Calculated properties

| Compound | Case | Method | Remark | Mean ICOHP of the intact back bonds to Al before the modification (surface Al bonded to 1 Cl of the added atoms) [eV] | Mean ICOHP of the intact back bonds to Al after the modification (surface Al bonded to 1 Cl of the added atoms) [eV] |
|---|---|---|---|---|---|
| Cl-adsorbed Al(100) (θ = 18.9 Cl/nm², initially adsorbate-free surface) | 1.27 nm^2 surface supercell | r2SCAN+rVV10 | a rebuilt layer, which a real surface needn't reach; from a provisional projection | -1.89 | -2.16 |